* Sr2InTaN4 (strontium indium tantalum nitride) (C2/m): PBE0@PBE computed energy band gap 2.15 eV